Computed values

Formula  Case  Theory  Remark  Result
α-cristobalite SiO2(101) with 4.9 single silanols per nm²  reaction O-H* + RuCp2 → O-Ru(C5H5)* + CpH (RuCp2 = bis(cyclopentadienyl)ruthenium), 1.63 nm² cell  r²SCAN+rVV10  not checked against measurements  E(adsorbed products) − E(separated reactants) 0.35 eV; reaction energy to the fully separated products, referenced to the separated reactants 2.24 eV; energy of desorption of the volatile product 1.89 eV
bare Ru(0001)  reaction Ru(tmm)(CO)3 → C7H5O3Ru* + H* (by C-H scission; Ru(tmm)(CO)3 = tricarbonyl(trimethylenemethane)ruthenium) at a full inhibitor layer of phenylphosphonic acid (bound by PhPO3H2 → PC6H6O3* + ½ H2; 1.9 per nm²), 1.57 nm² cell  rev-vdW-DF2//r²SCAN+rVV10  not checked against measurements; the inhibitors move aside, over an unknown barrier  E(adsorbed products) − E(separated reactants) 0.80 eV
clean (100) surface of TiN  reaction [C4H3S]* + Mo(CO)6 → [C4H3S]Mo(CO)5* + CO at a full inhibitor layer of thiophene (bound by thiophene → C4H3S* + ½ H2; 3.9 per nm²), less one molecule per cell,, surface cell area 1.78 nm²  r²SCAN+rVV10  not checked against measurements  reaction energy to the fully separated products, referenced to the separated reactants 0.40 eV
bare molybdenum(110)  reaction MoO2Cl2 → MoO2Cl2* (between the inhibitors) at a full inhibitor layer of octylphosphonic acid (bound by OctPO3H2 → PC8H18O3* + ½ H2; 5.9 per nm²), less one molecule per cell,, surface cell area 1.54 nm²  rev-vdW-DF2//r²SCAN+rVV10  not checked against measurements; a product has no bond to the surface, and might desorb; other bonds change too; the reference layer relaxed to a lower form  E(adsorbed products) − E(separated reactants) -2.35 eV
bare W(110)  reaction [Cl]* + Hf(NMe2)4 → NMe2* + [Cl]Hf(NMe2)3 (Hf(NMe2)4 = tetrakis(dimethylamido)hafnium) at a full inhibitor layer of dichlorodimethylsilane (bound by SiMe2Cl2 → SiC2H6* + 2 Cl*; 2.0 per nm²), 1.48 nm² cell  rev-vdW-DF2//r²SCAN+rVV10  not checked against measurements  E(adsorbed products) − E(separated reactants) -0.59 eV; reaction energy to the fully separated products, referenced to the separated reactants -0.17 eV
bare copper(111)  reaction SiH2(NEt2)2 → C8H21N2Si* + H* (by C-H scission; SiH2(NEt2)2 = bis(diethylamino)silane) at a full inhibitor layer of butanethiol (bound by BuSH → C4H9S* + ½ H2; 6.1 per nm²), less one molecule per cell,, surface cell area 1.48 nm²  r²SCAN+rVV10  not checked against measurements  E(adsorbed products) − E(separated reactants) 1.11 eV
amorphous HfO2 with 6.7 OH per nm²  reaction [C6H4FN]H* + Hf(NMe2)4 → [C6H4FN]Hf(NMe2)3* + HNMe2 (Hf(NMe2)4 = tetrakis(dimethylamido)hafnium) at a full inhibitor layer of FC6H4NH2 (bound by FC6H4NH2 + OH* → C6H5NF* + H2O; 3.3 per nm²), less one molecule per cell,, 1.19 nm² cell  r²SCAN+rVV10  not checked against measurements; one patch of a glass that a learned potential made; other bonds change too  E(adsorbed products) − E(separated reactants) -1.33 eV; reaction energy to the fully separated products, referenced to the separated reactants -0.93 eV
a-Al2O3 (7.2 OH/nm²)  reaction O-[C4H11Si]* + MoO2Cl2 → O-MoOCl2(O[C4H11Si])* at a full inhibitor layer of butylsilane (bound by SiH3(nBu) + H* → SiC4H11* + H2; 2.7 per nm²), less one molecule per cell,, surface cell area 1.11 nm²  r²SCAN+rVV10  not checked against measurements; one patch of a glass that a learned potential made; the slab has a lower form  E(adsorbed products) − E(separated reactants) -1.17 eV
amorphous Si3N4 with 4.3 NH2 and 4.3 NH per nm²  reaction [C9H21NO3Si]H* + HfCl4 → [C9H21NO3Si]HfCl3* + HCl at a full inhibitor layer of (3-aminopropyl)triethoxysilane (bound by APTES → SiC9H22NO3* + H*; 1.7 per nm²), 1.16 nm² cell  ωB97M-V//r²SCAN+rVV10  not checked against measurements; its edge-sharing tetrahedra may be unusually reactive; one patch of a glass that a learned potential made; the reference layer relaxed to a lower form; the slab has a lower form  reaction energy to the fully separated products, referenced to the separated reactants 0.07 eV